| crystal | space group | case | method | remark | result | observed |
|---|---|---|---|---|---|---|
| Hf3VCN3 | I4mm | -0.5% biaxial strain in the (001) plane | DFT (PBE) | doubtful | average DOS within approximately ±0.2 eV of the Fermi level 0.434 states/eV per atom; strain-induced change in total energy 1.094 meV per atom; half-trace of the in-plane stress tensor (compression negative) -3.152 GPa | - |
| rocksalt HfN | - | - | AM05 | - | average DOS within approximately ±0.2 eV of the Fermi level 0.297 states/eV per atom; Fermi-surface average of vF 11.10 10⁵ m/s; G_VRH 169.4 GPa; Hill Young's modulus EH 426.2 GPa; C11 654.0 GPa; C12 113.6 GPa | shear modulus = 202 GPa (cubic), Young's modulus = 498 GPa (rock salt, orientation average from single-crystal elastic constants), C11 = 679 GPa (rock salt), C12 = 119 GPa (rock salt) |
| Ca2CuFeO4 | #123 | - | DFT (PBEsol) | - | average DOS within approximately ±0.2 eV of the Fermi level 0.425 states/eV per atom; spin polarization around the Fermi energy -55.68 %; maximum atom-resolved spin moment 2.587 μ_B | - |
| B8 AlP | - | -0.5% biaxial strain parallel to (0001) | DFT (r2SCAN) | - | average DOS within approximately ±0.2 eV of the Fermi level 0.124 states/eV per atom; strain-induced change in total energy 0.591 meV per atom; half-trace of the in-plane stress tensor (compression negative) -1.202 GPa | - |
| CoGaRe2 | #225 | - | DFT (r2SCAN) | - | average DOS within approximately ±0.2 eV of the Fermi level 1.126 states/eV per atom; spin polarization around the Fermi energy -50.31 %; maximum atom-resolved spin moment 1.466 μ_B | - |
| ZrNb3C2N2 | Pm | - | LAK | - | average DOS within approximately ±0.2 eV of the Fermi level 0.522 states/eV per atom | - |
| AgCuIn2Pt4 | #123 | - | DFT (PBEsol) | - | average DOS within approximately ±0.2 eV of the Fermi level 0.235 states/eV per atom | - |
| HfSe2Te2Ti | - | atomically thin sheet, +2.4% in-plane uniaxial strain perpendicular to the shortest lattice vector, other dimensions fixed | DFT (PBEsol) | - | average DOS within approximately ±0.2 eV of the Fermi level 0.266 states/eV per atom | - |
| CuO | #131 | - | DFT (r2SCAN) | - | average DOS within approximately ±0.2 eV of the Fermi level 0.538 states/eV per atom; Fermi-surface average of vF 3.072 10⁵ m/s | - |
| AgAu2 | I4/mmm | - | revPBE | - | average DOS within approximately ±0.2 eV of the Fermi level 0.304 states/eV per atom; Fermi-surface average of vF 11.03 10⁵ m/s | - |
| O2PbSnTe | #107 | lattice parameters set to PbSnO2Se values | PBE+D3(BJ) | - | average DOS within approximately ±0.2 eV of the Fermi level 0.362 states/eV per atom | - |
| CsHgBr3 | Pm-3m | at 0.5 GPa | DFT (PBEsol) | - | average DOS within approximately ±0.2 eV of the Fermi level 0.137 states/eV per atom | - |
| Cr2FeNRu | #123 | - | optB88-vdW | - | average DOS within approximately ±0.2 eV of the Fermi level 1.199 states/eV per atom | - |
| CNNbTa | #123 | - | DFT (r2SCAN) | - | average DOS within approximately ±0.2 eV of the Fermi level 0.383 states/eV per atom; Fermi-surface average of vF 8.928 10⁵ m/s | - |
| Al2O6TiY | #164 | - | DFT (r2SCAN) | doubtful: the average over energy may be far from the value at the Fermi level itself, and can even change the other way | average DOS within approximately ±0.2 eV of the Fermi level 0.252 states/eV per atom | - |
| FeNiSe2 | #164 | - | DFT (r2SCAN) | - | average DOS within approximately ±0.2 eV of the Fermi level 0.999 states/eV per atom; Fermi-surface average of vF 2.569 10⁵ m/s | - |
| SiC | P3m1 | - | DFT (PBE) | - | average DOS within approximately ±0.2 eV of the Fermi level 0.271 states/eV per atom | - |
| CZr | #186 | - | DFT (PBE) | doubtful | average DOS within approximately ±0.2 eV of the Fermi level 0.070 states/eV per atom | - |
| CdSnSe2Te | R3m | - | vdW-DF-cx | - | average DOS within approximately ±0.2 eV of the Fermi level 0.457 states/eV per atom | - |
| PdPtSi | #216 | - | WC | - | average DOS within approximately ±0.2 eV of the Fermi level 0.475 states/eV per atom; Fermi-surface average of vF 6.207 10⁵ m/s | - |
| Ge3Sn | #115 | - | DFT (r2SCAN) | - | average DOS within approximately ±0.2 eV of the Fermi level 0.027 states/eV per atom | - |
| LaAlGe | I41md | - | DFT (LDA) | doubtful | average DOS within approximately ±0.2 eV of the Fermi level 0.178 states/eV per atom | - |
| GeSn | #51 | 6 GPa | DFT (PBE) | doubtful | average DOS within approximately ±0.2 eV of the Fermi level 0.061 states/eV per atom | - |
| SSe5Sr2Zr2 | #38 | - | DFT (PBEsol) | doubtful | average DOS within approximately ±0.2 eV of the Fermi level 0.154 states/eV per atom | - |
| C2Nb4PS | #187 | +2.4% (0001) biaxial strain, out-of-plane dimension fixed | SCAN | - | average DOS within approximately ±0.2 eV of the Fermi level 0.381 states/eV per atom | - |
| AlB2GaSb4 | #25 | - | DFT (PBEsol) | - | average DOS within approximately ±0.2 eV of the Fermi level 0.296 states/eV per atom | - |
| Hf2N5NbZr2 | #139 | - | DFT (LDA) | - | average DOS within approximately ±0.2 eV of the Fermi level 0.311 states/eV per atom | - |
| ScYTi2O6 | R32 | at 4.5 GPa | DFT (PBE) | - | average DOS within approximately ±0.2 eV of the Fermi level 0.392 states/eV per atom; spin polarization around the Fermi energy 80.63 %; maximum atom-resolved spin moment 0.723 μ_B | - |
| W2CoB2 | Immm | -1% uniaxial strain along [100] | DFT (PBEsol) | - | average DOS within approximately ±0.2 eV of the Fermi level 0.475 states/eV per atom; strain-induced change in total energy 1.455 meV per atom; uniaxial stress (+ tensile, − compressive) -4.399 GPa | - |
| PbTe | #221 | - | DFT (PBE) | - | average DOS within approximately ±0.2 eV of the Fermi level 0.603 states/eV per atom; Fermi-surface average of vF 6.019 10⁵ m/s; relative energy (rocksalt phase = 0) 229.0 meV per atom | - |
| Ge5Pb2Si3 | #160 | lattice parameters set to Sn2Si3Ge5 values | DFT (PBE) | - | average DOS within approximately ±0.2 eV of the Fermi level 0.138 states/eV per atom | - |
| S2Ti3 | #155 | - | WC | doubtful | average DOS within approximately ±0.2 eV of the Fermi level 0.569 states/eV per atom | - |